Computed values

hexagonal ScAl$_2$N$_3$ in P$\bar{6}$m2, under uniaxial strain of -1.5% in the [1$\bar{1}$00] direction; r2SCAN; lowest zone-center optical phonon frequency (negative if imaginary) 100.2 cm⁻¹